Compound	Symmetry	Theory	Remark	Energy of mixing from Ca2MgRh2 and Ca2MgCo2 in the Immm structure [meV/atom]
Ca4Mg2Co3Rh	C2	HSE	doubtful	-37.34